Computed values

Crystal	Space group	Method	Remark	Result
YGeSi	Cmcm	DFT (r2SCAN)	-	unscreened Drude ħω_p 5.31 eV; smallest principal value of unscreened ħω_p 2.67 eV; lowest plasmon frequency 15.53 eV; LSPR quality factor −ε′/ε″ (λ = 633 nm) 0.20; solar absorptivity of the opaque material 41 %; light transmittance τv of a 10 nm layer 32 %
Mo5Mn5Si6	Amm2	DFT (r2SCAN)	-	minimum Mn–Mn interatomic distance 2.43 Å; dNN(Mn–Si) 2.46 Å; dNN(Mo–Si) 2.46 Å
LiFeF5	C2/c	r2SCAN+U	-	per-atom electron population of the occupied Fe(3d) states 5.4; iron 3d band centre (filled states only, valence band top at zero) -5.25 eV; per-atom electron population of the occupied F(2p) states 5.6; fluorine 2p band centre (filled states only, valence band top at zero) -2.09 eV
C6H4N2O7U	C2	r2SCAN+rVV10	-	B/G 1.99; longitudinal sound velocity 3.28 km s⁻¹; transverse acoustic velocity 1.80 km s⁻¹; average sound speed v_avg 2.01 km s⁻¹; TD 257 K; minimum lattice contribution to the thermal conductivity 0.71 W m⁻¹ K⁻¹
spinel HgCr2O4	-	r2SCAN+U	-	K0 180 GPa
Sr5Au2N2	C2/m	r2SCAN+rVV10	-	maximum ρλ over the transport axes 84.1 ×10⁻¹⁶ Ω m²
CaIr2GaAs	P4/nmm	DFT (r2SCAN)	metallic, and in good metals electrons carry most of the heat	B/G 2.83; longitudinal sound velocity 4.54 km s⁻¹; transverse acoustic velocity 2.22 km s⁻¹; average sound speed v_avg 2.50 km s⁻¹; TD 285 K; minimum lattice contribution to the thermal conductivity 0.73 W m⁻¹ K⁻¹
LaNbRh2Sb2	Pmn21	DFT (r2SCAN)	-	VB1–VB2 splitting 0.16 eV
Ca4PtCu3	Pmm2	DFT (r2SCAN)	-	interband ε2 at 3 eV 6.1; interband ε2 at 5 eV 4.0
Sr2IrNbO6	C2/m	DFT (r2SCAN)	-	average QTAIM charge of Sr 1.64 e; average QTAIM charge of Ir 1.54 e; average QTAIM charge of Nb 2.76 e; average QTAIM charge of O -1.26 e
Mg2CuAg5	Pbam	DFT (r2SCAN)	-	maximum ρλ over the transport axes 9.54 ×10⁻¹⁶ Ω m²
KNp3O9	Pm	r2SCAN shifted to the HSE06 gap	-	principal refractive index at 589 nm (axis nearly normal to the ab plane) 2.11; index of refraction at 3° to the a-axis for a wavelength of 589 nm 2.17; refractive index nb at 589 nm 2.26